Computed values

At the LDA level, a sheet of C (bilayer, parallel stacking, C over C) (remark: doubtful) shows a WF of 4.56 eV.